{"formula": "Na2Sr2O6(100) surface", "sg": "I213", "xc": "DFT-r2SCAN", "surface formation energy [J/m²]": 0.61}
{"formula": "OsBeSi", "sg": "I4mm", "case": "(211) surface", "xc": "DFT-r2SCAN", "remark": "may be polar", "surface formation energy [J/m²]": 2.64}
{"formula": "In2Mg2SeS4", "sg": "P-3m1", "xc": "r2SCAN+rVV10", "formation energy per atom [eV/atom]": -1.12}
{"formula": "rhodium zinc telluride Rh2ZnTe", "sg": "R-3m", "case": "(10-14) slab", "xc": "DFT-r2SCAN", "surface formation energy [J/m²]": 0.97}
{"formula": "KP4N7", "sg": "Pnma", "case": "C substituting for N", "xc": "the study of a defect (r2SCAN, against HSE06's band edges)", "peak position of the acceptor luminescence band [eV]": 2.85, "defect formation energy at mid-gap under the most favorable growth conditions [eV]": 0.68}
{"formula": "neodymium tantalum oxide NdTaO4", "sg": "P21/c", "case": "O vacancy", "xc": "the study of a defect (r2SCAN, against HSE06's band edges)", "O vacancy formation energy under O-poor conditions with the Fermi level at mid-gap [eV]": -1.21}
{"formula": "cadmium zinc beryllium sulfide CdZn2BeS4", "sg": "I-42m", "xc": "r2SCAN+rVV10", "formation energy per atom [eV/atom]": -0.98}
{"formula": "WNiB", "sg": "C2/m", "case": "(111) surface, no spin", "xc": "DFT-r2SCAN", "E_vac − E_F [eV]": 4.72}
{"formula": "vanadium molybdenum aluminum silicide VMoAl3Si", "sg": "Pc", "xc": "DFT-PBEsol", "G [GPa]": 58, "Young's modulus E [GPa]": 153}
{"formula": "sodium niobium molybdenum oxide Na2Nb2MoO6", "sg": "C2221", "xc": "DFT-HSE06", "calculated lowest direct bandgap [eV]": 1.97}
{"formula": "AsTe3", "sg": "R-3m", "xc": "DFT-HSE06", "calculated E_gap [eV]": 0.32}
{"formula": "Nb2Sc2N5H(10-1) surface", "sg": "C2", "xc": "DFT-r2SCAN", "E_vac − E_F [eV]": 1.90}
{"formula": "palladium zinc iodide Pd5ZnI", "sg": "P4/mmm", "xc": "DFT-r2SCAN", "crystallographic density D_x [g cm⁻³]": 9.76, "E_coh [eV/atom]": 3.39, "density of states at the Fermi energy [per eV per atom]": 1.143}
{"formula": "AuCO3(201) surface", "sg": "Cmcm", "xc": "DFT-r2SCAN", "remark": "perhaps lowered by a distortion", "surface formation energy [J/m²]": 0.11}
{"formula": "perovskite TiCdO3", "sg": "Pnma", "xc": "r2SCAN+U", "G [GPa]": 98, "Young's modulus E [GPa]": 255, "observed": "shear modulus 98 GPa (perovskite, isotropic aggregate value)"}
{"formula": "Sn4TiGe3O12", "sg": "I-42d", "xc": "a fit to the RPA's screening (on r2SCAN's bands)", "range-separation parameter μ [Å⁻¹]": 1.26}